Calculated properties

compound, symmetry, method, volume [Å³/atom]
PtAuAg2, C2/m, r2SCAN, 17